Calculated properties

[transition-state theory with Eckart tunneling on PBE0-D3(BJ)//ωB97X-D3(BJ)] protonolysis reaction WF4I2(g) + HI(g) → WF3I3(g) + HF(g) (remark: the same calculation in ωB97M-V missed its lab check on rates): log₁₀ of the rate coefficient in cm³ molecule⁻¹ s⁻¹ at 100 °C in the high-pressure limit = -29.0, log₁₀ of the rate coefficient in cm³ molecule⁻¹ s⁻¹ at 200 °C in the high-pressure limit = -25.6, log₁₀ of the rate coefficient in cm³ molecule⁻¹ s⁻¹ at 300 °C in the high-pressure limit = -23.4, log₁₀ of the rate coefficient in cm³ molecule⁻¹ s⁻¹ at 400 °C in the high-pressure limit = -21.8
[transition-state theory with Eckart tunneling on PBE0-D3(BJ)//ωB97X-D3(BJ)] bimolecular gas-phase exchange TaF5 + GeH4 → TaHF4 + GeH3F (remark: not checked against measurements): log₁₀ of the rate coefficient in cm³ molecule⁻¹ s⁻¹ at 100 °C in the high-pressure limit = -26.6, log₁₀ of the rate coefficient in cm³ molecule⁻¹ s⁻¹ at 200 °C in the high-pressure limit = -23.6, log₁₀ of the rate coefficient in cm³ molecule⁻¹ s⁻¹ at 300 °C in the high-pressure limit = -21.7, log₁₀ of the rate coefficient in cm³ molecule⁻¹ s⁻¹ at 400 °C in the high-pressure limit = -20.3
[transition-state theory with Eckart tunneling on CCSD(T)//ωB97X-D3(BJ)] reaction WO2Cl2 + CH3CH(CH3)OH → WO2(CH3CH(CH3)O)Cl + HCl in the gas phase (remark: the same calculation in ωB97M-V missed its lab check on rates; its basis overbinds saddles with such heavy atoms, so the barrier is probably too low): log₁₀ of the rate coefficient in cm³ molecule⁻¹ s⁻¹ at 100 °C in the high-pressure limit = -16.5, log₁₀ of the rate coefficient in cm³ molecule⁻¹ s⁻¹ at 200 °C in the high-pressure limit = -16.3, log₁₀ of the rate coefficient in cm³ molecule⁻¹ s⁻¹ at 300 °C in the high-pressure limit = -16.2, log₁₀ of the rate coefficient in cm³ molecule⁻¹ s⁻¹ at 400 °C in the high-pressure limit = -16.0
[transition-state theory with Eckart tunneling on PW6B95-D3(BJ)//ωB97X-D3(BJ)] gas-phase ligand-exchange reaction Hf(N(CH3)2)4 + BCl3 → Hf(N(CH3)2)3Cl + BCl2N(CH3)2 (remark: not checked against measurements; in ωB97M-V at 300 °C it's limited by collisions, so only an upper bound; overstated, as the saddle lies below the reactants): log₁₀ of the rate coefficient in cm³ molecule⁻¹ s⁻¹ at 100 °C in the high-pressure limit = -9.6, log₁₀ of the rate coefficient in cm³ molecule⁻¹ s⁻¹ at 200 °C in the high-pressure limit = -9.6, log₁₀ of the rate coefficient in cm³ molecule⁻¹ s⁻¹ at 300 °C in the high-pressure limit = -9.5, log₁₀ of the rate coefficient in cm³ molecule⁻¹ s⁻¹ at 400 °C in the high-pressure limit = -9.5
[transition-state theory with Eckart tunneling on ωB97M-V//ωB97X-D3(BJ)] the gas-phase protolysis WCl4I + HI → WCl3I2 + HCl (remark: this method missed its lab check on rates; strong spin-orbit coupling is left out): log₁₀ of the rate coefficient in cm³ molecule⁻¹ s⁻¹ at 100 °C in the high-pressure limit = -17.7, log₁₀ of the rate coefficient in cm³ molecule⁻¹ s⁻¹ at 200 °C in the high-pressure limit = -16.9, log₁₀ of the rate coefficient in cm³ molecule⁻¹ s⁻¹ at 300 °C in the high-pressure limit = -16.3, log₁₀ of the rate coefficient in cm³ molecule⁻¹ s⁻¹ at 400 °C in the high-pressure limit = -15.8
[transition-state theory with Eckart tunneling on PW6B95-D3(BJ)//ωB97X-D3(BJ)] the gas-phase protolysis SiHBr3 + H2 → SiH2Br2 + HBr (remark: the same calculation in ωB97M-V missed its lab check on rates): log₁₀ of the rate coefficient in cm³ molecule⁻¹ s⁻¹ at 100 °C in the high-pressure limit = -42.1, log₁₀ of the rate coefficient in cm³ molecule⁻¹ s⁻¹ at 200 °C in the high-pressure limit = -35.6, log₁₀ of the rate coefficient in cm³ molecule⁻¹ s⁻¹ at 300 °C in the high-pressure limit = -31.4, log₁₀ of the rate coefficient in cm³ molecule⁻¹ s⁻¹ at 400 °C in the high-pressure limit = -28.4
[transition-state theory with Eckart tunneling on PBE0-D3(BJ)//ωB97X-D3(BJ)] protonolysis reaction WO(CH3O)F3(g) + CH3OH(g) → WO(CH3O)2F2(g) + HF(g) (remark: the same calculation in ωB97M-V missed its lab check on rates; overstated, as the saddle lies below the reactants): log₁₀ of the rate coefficient in cm³ molecule⁻¹ s⁻¹ at 100 °C in the high-pressure limit = -14.6, log₁₀ of the rate coefficient in cm³ molecule⁻¹ s⁻¹ at 200 °C in the high-pressure limit = -14.7, log₁₀ of the rate coefficient in cm³ molecule⁻¹ s⁻¹ at 300 °C in the high-pressure limit = -14.7, log₁₀ of the rate coefficient in cm³ molecule⁻¹ s⁻¹ at 400 °C in the high-pressure limit = -14.7
[transition-state theory with Eckart tunneling on PBE0-D3(BJ)//ωB97X-D3(BJ)] gas-phase ligand exchange Rh(hfac)(CO)2 + SiH(CH3)3 → RhH(CO)2 + Si(CH3)3(OC(CF3)(CHC(CF3)(O))), hfac: hexafluoroacetylacetonate (remark: not checked against measurements): log₁₀ of the rate coefficient in cm³ molecule⁻¹ s⁻¹ at 100 °C in the high-pressure limit = -29.0, log₁₀ of the rate coefficient in cm³ molecule⁻¹ s⁻¹ at 200 °C in the high-pressure limit = -26.2, log₁₀ of the rate coefficient in cm³ molecule⁻¹ s⁻¹ at 300 °C in the high-pressure limit = -24.3, log₁₀ of the rate coefficient in cm³ molecule⁻¹ s⁻¹ at 400 °C in the high-pressure limit = -22.9
[transition-state theory with Eckart tunneling on ωB97M-V//ωB97X-D3(BJ)] vapor-phase oxidative addition (OA) step Pt(CH2CHCH2)2 + CH4 → PtH(CH2CHCH2)2(CH3) (remark: this method missed its lab check on rates; may be far slower at low pressure): log₁₀ of the rate coefficient in cm³ molecule⁻¹ s⁻¹ at 100 °C in the high-pressure limit = -38.1, log₁₀ of the rate coefficient in cm³ molecule⁻¹ s⁻¹ at 200 °C in the high-pressure limit = -32.7, log₁₀ of the rate coefficient in cm³ molecule⁻¹ s⁻¹ at 300 °C in the high-pressure limit = -29.1, log₁₀ of the rate coefficient in cm³ molecule⁻¹ s⁻¹ at 400 °C in the high-pressure limit = -26.5
[transition-state theory with Eckart tunneling on ωB97M-V//ωB97X-D3(BJ)] the gas-phase protolysis GeH3OCH3 + CH3OH → GeH2(OCH3)2 + H2 (remark: this method missed its lab check on rates): log₁₀ of the rate coefficient in cm³ molecule⁻¹ s⁻¹ at 100 °C in the high-pressure limit = -33.8, log₁₀ of the rate coefficient in cm³ molecule⁻¹ s⁻¹ at 200 °C in the high-pressure limit = -29.8, log₁₀ of the rate coefficient in cm³ molecule⁻¹ s⁻¹ at 300 °C in the high-pressure limit = -27.1, log₁₀ of the rate coefficient in cm³ molecule⁻¹ s⁻¹ at 400 °C in the high-pressure limit = -25.2
[transition-state theory with Eckart tunneling on PBE0-D3(BJ)//ωB97X-D3(BJ)] the gas-phase protolysis Sn(CH3)2(NH2)2 + NH3 → Sn(CH3)(NH2)3 + CH4 (remark: the same calculation in ωB97M-V missed its lab check on rates): log₁₀ of the rate coefficient in cm³ molecule⁻¹ s⁻¹ at 100 °C in the high-pressure limit = -34.0, log₁₀ of the rate coefficient in cm³ molecule⁻¹ s⁻¹ at 200 °C in the high-pressure limit = -29.8, log₁₀ of the rate coefficient in cm³ molecule⁻¹ s⁻¹ at 300 °C in the high-pressure limit = -26.9, log₁₀ of the rate coefficient in cm³ molecule⁻¹ s⁻¹ at 400 °C in the high-pressure limit = -24.8
[transition-state theory with Eckart tunneling on PBE0-D3(BJ)//ωB97X-D3(BJ)] gas-phase ligand exchange Ti(CH3)2Cp2 + AlH3 → TiH(CH3)2Cp + AlH2Cp (remark: not checked against measurements): log₁₀ of the rate coefficient in cm³ molecule⁻¹ s⁻¹ at 100 °C in the high-pressure limit = -19.0, log₁₀ of the rate coefficient in cm³ molecule⁻¹ s⁻¹ at 200 °C in the high-pressure limit = -18.0, log₁₀ of the rate coefficient in cm³ molecule⁻¹ s⁻¹ at 300 °C in the high-pressure limit = -17.2, log₁₀ of the rate coefficient in cm³ molecule⁻¹ s⁻¹ at 400 °C in the high-pressure limit = -16.7
[transition-state theory with Eckart tunneling on r²SCAN-D4//ωB97X-D3(BJ)] gas-phase protolysis Ru(acac)2(CO)2 + H2O2 → Ru(acac)(OOH)(CO)2 + Hacac, Hacac: acetylacetone (enol), acac: acetylacetonate (remark: the same calculation in ωB97M-V missed its lab check on rates; part of the path wasn't followed, so the barrier may be higher): log₁₀ of the rate coefficient in cm³ molecule⁻¹ s⁻¹ at 100 °C in the high-pressure limit = -18.6, log₁₀ of the rate coefficient in cm³ molecule⁻¹ s⁻¹ at 200 °C in the high-pressure limit = -16.5, log₁₀ of the rate coefficient in cm³ molecule⁻¹ s⁻¹ at 300 °C in the high-pressure limit = -15.7, log₁₀ of the rate coefficient in cm³ molecule⁻¹ s⁻¹ at 400 °C in the high-pressure limit = -15.4
[transition-state theory with Eckart tunneling on r²SCAN-D4//ωB97X-D3(BJ)] the gas-phase protolysis Ta((CH3)3CN)(N(CH3)2)3 + N2H4 → Ta((CH3)3CN)(N(CH3)2)2(NH2NH) + HN(CH3)2 (remark: the same calculation in ωB97M-V missed its lab check on rates): log₁₀ of the rate coefficient in cm³ molecule⁻¹ s⁻¹ at 100 °C in the high-pressure limit = -15.8, log₁₀ of the rate coefficient in cm³ molecule⁻¹ s⁻¹ at 200 °C in the high-pressure limit = -15.7, log₁₀ of the rate coefficient in cm³ molecule⁻¹ s⁻¹ at 300 °C in the high-pressure limit = -15.6, log₁₀ of the rate coefficient in cm³ molecule⁻¹ s⁻¹ at 400 °C in the high-pressure limit = -15.4
[transition-state theory with Eckart tunneling on CCSD(T)//ωB97X-D3(BJ)] vapor-phase oxidative addition (OA) step CoCl2 + CH3OH → CoH(CH3O)Cl2 (remark: the same calculation in ωB97M-V missed its lab check on rates; a large T1 diagnostic; needs a change of spin, so may be far slower; may be far slower at low pressure; a path in another spin may be far faster; its basis overbinds saddles with such heavy atoms, so the barrier is probably too low): base-10 logarithm of the bimolecular rate constant (cm³ molecule⁻¹ s⁻¹) on the doublet potential energy surface at 100 °C in the high-pressure limit = -42.4, base-10 logarithm of the bimolecular rate constant (cm³ molecule⁻¹ s⁻¹) on the doublet potential energy surface at 200 °C in the high-pressure limit = -36.3, base-10 logarithm of the bimolecular rate constant (cm³ molecule⁻¹ s⁻¹) on the doublet potential energy surface at 300 °C in the high-pressure limit = -32.2, base-10 logarithm of the bimolecular rate constant (cm³ molecule⁻¹ s⁻¹) on the doublet potential energy surface at 400 °C in the high-pressure limit = -29.3
[transition-state theory with Eckart tunneling on ωB97M-V//ωB97X-D3(BJ)] protonolysis reaction SiCl(CH3)2(NH2)(g) + NH3(g) → SiCl(CH3)(NH2)2(g) + CH4(g) (remark: this method missed its lab check on rates): log₁₀ of the rate coefficient in cm³ molecule⁻¹ s⁻¹ at 100 °C in the high-pressure limit = -37.6, log₁₀ of the rate coefficient in cm³ molecule⁻¹ s⁻¹ at 200 °C in the high-pressure limit = -32.8, log₁₀ of the rate coefficient in cm³ molecule⁻¹ s⁻¹ at 300 °C in the high-pressure limit = -29.5, log₁₀ of the rate coefficient in cm³ molecule⁻¹ s⁻¹ at 400 °C in the high-pressure limit = -27.2
[transition-state theory with Eckart tunneling on PBE0-D3(BJ)//ωB97X-D3(BJ)] oxidative addition of N2H4 at the Rh centre of Rh(Me-amd)(CO)2 in the gas phase to yield Rh(Me-amd)(NH2)2(CO)2, Me-amd: N,N'-dimethylacetamidinate (remark: the same calculation in ωB97M-V missed its lab check on rates; spin-contaminated; may be far slower at low pressure): log₁₀ of the rate coefficient in cm³ molecule⁻¹ s⁻¹ at 100 °C in the high-pressure limit = -43.5, log₁₀ of the rate coefficient in cm³ molecule⁻¹ s⁻¹ at 200 °C in the high-pressure limit = -37.5, log₁₀ of the rate coefficient in cm³ molecule⁻¹ s⁻¹ at 300 °C in the high-pressure limit = -33.5, log₁₀ of the rate coefficient in cm³ molecule⁻¹ s⁻¹ at 400 °C in the high-pressure limit = -30.7
[transition-state theory with Eckart tunneling on CCSD(T)//ωB97X-D3(BJ)] SiH2(CH3)2(g) + SiH4(g) → 2 SiH3CH3(g) (remark: not checked against measurements): log₁₀ of the rate coefficient in cm³ molecule⁻¹ s⁻¹ at 100 °C in the high-pressure limit = -55.6, log₁₀ of the rate coefficient in cm³ molecule⁻¹ s⁻¹ at 200 °C in the high-pressure limit = -46.7, log₁₀ of the rate coefficient in cm³ molecule⁻¹ s⁻¹ at 300 °C in the high-pressure limit = -40.8, log₁₀ of the rate coefficient in cm³ molecule⁻¹ s⁻¹ at 400 °C in the high-pressure limit = -36.7
[transition-state theory with Eckart tunneling on PBE0-D3(BJ)//ωB97X-D3(BJ)] abstraction reaction MoBr4 + SiCl3 → MoBr3 + SiBrCl3 in the gas phase (remark: not checked against measurements; overstated, as the saddle lies below the reactants): log₁₀ of the rate coefficient in cm³ molecule⁻¹ s⁻¹ at 100 °C in the high-pressure limit = -12.8, log₁₀ of the rate coefficient in cm³ molecule⁻¹ s⁻¹ at 200 °C in the high-pressure limit = -13.4, log₁₀ of the rate coefficient in cm³ molecule⁻¹ s⁻¹ at 300 °C in the high-pressure limit = -13.8, log₁₀ of the rate coefficient in cm³ molecule⁻¹ s⁻¹ at 400 °C in the high-pressure limit = -14.0
[transition-state theory with Eckart tunneling on r²SCAN-D4//ωB97X-D3(BJ)] gas-phase ligand exchange Cu(iPr-amd) + SiCl4 → CuCl + SiCl3N(C(CH3)(NCH(CH3)2))(CH(CH3)2), iPr-amd: N,N'-diisopropylacetamidinate (remark: not checked against measurements; overstated, as the saddle lies below the reactants; the pair may be trapped as a complex): log₁₀ of the rate coefficient in cm³ molecule⁻¹ s⁻¹ at 100 °C in the high-pressure limit = -15.1, log₁₀ of the rate coefficient in cm³ molecule⁻¹ s⁻¹ at 200 °C in the high-pressure limit = -15.3, log₁₀ of the rate coefficient in cm³ molecule⁻¹ s⁻¹ at 300 °C in the high-pressure limit = -15.4, log₁₀ of the rate coefficient in cm³ molecule⁻¹ s⁻¹ at 400 °C in the high-pressure limit = -15.5
[transition-state theory with Eckart tunneling on ωB97M-V//ωB97X-D3(BJ)] gas-phase protolysis W((CH3)3CN)2(N(CH3)2)2 + HCOOH → W((CH3)3CN)2(N(CH3)2)(HCOO) + HN(CH3)2 (remark: this method missed its lab check on rates; a lower saddle may exist; overstated, as the saddle lies below the reactants): log₁₀ of the rate coefficient in cm³ molecule⁻¹ s⁻¹ at 100 °C in the high-pressure limit = -11.6, log₁₀ of the rate coefficient in cm³ molecule⁻¹ s⁻¹ at 200 °C in the high-pressure limit = -12.5, log₁₀ of the rate coefficient in cm³ molecule⁻¹ s⁻¹ at 300 °C in the high-pressure limit = -13.0, log₁₀ of the rate coefficient in cm³ molecule⁻¹ s⁻¹ at 400 °C in the high-pressure limit = -13.4
[transition-state theory with Eckart tunneling on ωB97M-V//ωB97X-D3(BJ)] the gas-phase reaction Si(CH3)3(NHSi(CH3)3) + Si(NH2)(OSiH3)3 → Si(CH3)3(NH2) + Si(CH3)3(NHSi(OSiH3)3), second reactant: a molecular model of an amino group on oxide; surface modeled: silicon oxynitride (remark: not checked against measurements): log₁₀ of the rate coefficient in cm³ molecule⁻¹ s⁻¹ at 100 °C in the high-pressure limit = -34.2, log₁₀ of the rate coefficient in cm³ molecule⁻¹ s⁻¹ at 200 °C in the high-pressure limit = -31.2, log₁₀ of the rate coefficient in cm³ molecule⁻¹ s⁻¹ at 300 °C in the high-pressure limit = -29.3, log₁₀ of the rate coefficient in cm³ molecule⁻¹ s⁻¹ at 400 °C in the high-pressure limit = -27.8
[transition-state theory with Eckart tunneling on PW6B95-D3(BJ)//ωB97X-D3(BJ)] gas-phase ligand exchange Ti(CH3)Cl3 + Al(N(CH3)2)3 → Ti(N(CH3)2)Cl3 + Al(N(CH3)2)2(CH3) (remark: not checked against measurements; overstated, as the saddle lies below the reactants; the pair may be trapped as a complex): log₁₀ of the rate coefficient in cm³ molecule⁻¹ s⁻¹ at 100 °C in the high-pressure limit = -14.3, log₁₀ of the rate coefficient in cm³ molecule⁻¹ s⁻¹ at 200 °C in the high-pressure limit = -14.9, log₁₀ of the rate coefficient in cm³ molecule⁻¹ s⁻¹ at 300 °C in the high-pressure limit = -15.3, log₁₀ of the rate coefficient in cm³ molecule⁻¹ s⁻¹ at 400 °C in the high-pressure limit = -15.5
[transition-state theory with Eckart tunneling on PW6B95-D3(BJ)//ωB97X-D3(BJ)] the gas-phase protolysis SiCl(CH3)3 + HBr → SiBrCl(CH3)2 + CH4 (remark: the same calculation in ωB97M-V missed its lab check on rates): log₁₀ of the rate coefficient in cm³ molecule⁻¹ s⁻¹ at 100 °C in the high-pressure limit = -33.0, log₁₀ of the rate coefficient in cm³ molecule⁻¹ s⁻¹ at 200 °C in the high-pressure limit = -28.8, log₁₀ of the rate coefficient in cm³ molecule⁻¹ s⁻¹ at 300 °C in the high-pressure limit = -26.1, log₁₀ of the rate coefficient in cm³ molecule⁻¹ s⁻¹ at 400 °C in the high-pressure limit = -24.2
[transition-state theory with Eckart tunneling on PBE0-D3(BJ)//ωB97X-D3(BJ)] abstraction reaction SiCl(CH3)3 + OH → SiCl(CH2)(CH3)2 + H2O in the gas phase: log₁₀ of the rate coefficient in cm³ molecule⁻¹ s⁻¹ at 100 °C in the high-pressure limit = -11.0, log₁₀ of the rate coefficient in cm³ molecule⁻¹ s⁻¹ at 200 °C in the high-pressure limit = -11.3, log₁₀ of the rate coefficient in cm³ molecule⁻¹ s⁻¹ at 300 °C in the high-pressure limit = -11.5, log₁₀ of the rate coefficient in cm³ molecule⁻¹ s⁻¹ at 400 °C in the high-pressure limit = -11.5
[transition-state theory with Eckart tunneling on PW6B95-D3(BJ)//ωB97X-D3(BJ)] gas-phase protolysis of the antimony complex Sb(N(CH3)2)3 by CH3OH to give Sb(N(CH3)2)2(CH3O) + HN(CH3)2 (remark: the same calculation in ωB97M-V missed its lab check on rates): log₁₀ of the rate coefficient in cm³ molecule⁻¹ s⁻¹ at 100 °C in the high-pressure limit = -17.0, log₁₀ of the rate coefficient in cm³ molecule⁻¹ s⁻¹ at 200 °C in the high-pressure limit = -16.5, log₁₀ of the rate coefficient in cm³ molecule⁻¹ s⁻¹ at 300 °C in the high-pressure limit = -16.1, log₁₀ of the rate coefficient in cm³ molecule⁻¹ s⁻¹ at 400 °C in the high-pressure limit = -15.9
[transition-state theory with Eckart tunneling on ωB97M-V//ωB97X-D3(BJ)] the gas-phase ligand exchange SiHF3 + SiH4 → SiH2F2 + SiH3F (remark: not checked against measurements): log₁₀ of the rate coefficient in cm³ molecule⁻¹ s⁻¹ at 100 °C in the high-pressure limit = -37.4, log₁₀ of the rate coefficient in cm³ molecule⁻¹ s⁻¹ at 200 °C in the high-pressure limit = -32.2, log₁₀ of the rate coefficient in cm³ molecule⁻¹ s⁻¹ at 300 °C in the high-pressure limit = -28.7, log₁₀ of the rate coefficient in cm³ molecule⁻¹ s⁻¹ at 400 °C in the high-pressure limit = -26.3
[transition-state theory with Eckart tunneling on ωB97M-V//ωB97X-D3(BJ)] bimolecular gas-phase exchange HfF4 + BBr3 → HfBrF3 + BBr2F (remark: not checked against measurements; part of the path wasn't followed, so the barrier may be higher; overstated, as the saddle lies below the reactants): log₁₀ of the rate coefficient in cm³ molecule⁻¹ s⁻¹ at 100 °C in the high-pressure limit = -12.7, log₁₀ of the rate coefficient in cm³ molecule⁻¹ s⁻¹ at 200 °C in the high-pressure limit = -13.0, log₁₀ of the rate coefficient in cm³ molecule⁻¹ s⁻¹ at 300 °C in the high-pressure limit = -13.2, log₁₀ of the rate coefficient in cm³ molecule⁻¹ s⁻¹ at 400 °C in the high-pressure limit = -13.3
[transition-state theory with Eckart tunneling on r²SCAN-D4//ωB97X-D3(BJ)] gas-phase oxidative addition Pt(CH3)2(cod) + HF → PtH(CH3)2(cod)F, cod: 1,5-cyclooctadiene (remark: the same calculation in ωB97M-V missed its lab check on rates; a far lower saddle may exist; may be far slower at low pressure): log₁₀ of the rate coefficient in cm³ molecule⁻¹ s⁻¹ at 100 °C in the high-pressure limit = -34.0, log₁₀ of the rate coefficient in cm³ molecule⁻¹ s⁻¹ at 200 °C in the high-pressure limit = -29.5, log₁₀ of the rate coefficient in cm³ molecule⁻¹ s⁻¹ at 300 °C in the high-pressure limit = -26.5, log₁₀ of the rate coefficient in cm³ molecule⁻¹ s⁻¹ at 400 °C in the high-pressure limit = -24.4
[transition-state theory with Eckart tunneling on PBE0-D3(BJ)//ωB97X-D3(BJ)] abstraction reaction Ga(C2H5)3 + CF3 → Ga(C2H4)(C2H5)2 + CHF3 in the gas phase: log₁₀ of the rate coefficient in cm³ molecule⁻¹ s⁻¹ at 100 °C in the high-pressure limit = -16.3, log₁₀ of the rate coefficient in cm³ molecule⁻¹ s⁻¹ at 200 °C in the high-pressure limit = -16.0, log₁₀ of the rate coefficient in cm³ molecule⁻¹ s⁻¹ at 300 °C in the high-pressure limit = -15.7, log₁₀ of the rate coefficient in cm³ molecule⁻¹ s⁻¹ at 400 °C in the high-pressure limit = -15.5
[transition-state theory with Eckart tunneling on ωB97M-V//ωB97X-D3(BJ)] the gas-phase insertion WO2Cl2 + GeH2 → WO2(GeH2Cl)Cl (remark: this method missed its lab check on rates; in ωB97M-V at 300 °C it's limited by collisions, so only an upper bound; overstated, as the saddle lies below the reactants; may be far slower at low pressure): log₁₀ of the rate coefficient in cm³ molecule⁻¹ s⁻¹ at 100 °C in the high-pressure limit = -9.5, log₁₀ of the rate coefficient in cm³ molecule⁻¹ s⁻¹ at 200 °C in the high-pressure limit = -9.5, log₁₀ of the rate coefficient in cm³ molecule⁻¹ s⁻¹ at 300 °C in the high-pressure limit = -9.4, log₁₀ of the rate coefficient in cm³ molecule⁻¹ s⁻¹ at 400 °C in the high-pressure limit = -9.4